| Compound | Space group | Functional | Elastic constant C44 [GPa] | Poisson's ratio (Hill average) | Longitudinal speed of sound in a polycrystal [km/s] | Transverse speed of sound in a polycrystal [km/s] | Elastic Debye temperature [K] |
|---|---|---|---|---|---|---|---|
| hexagonal Nb₂CrN₃ | P6̄m2 | PET-OMat-S (machine-learned potential) | 111.8 | 0.257 | 7.986 | 4.566 | 695.0 |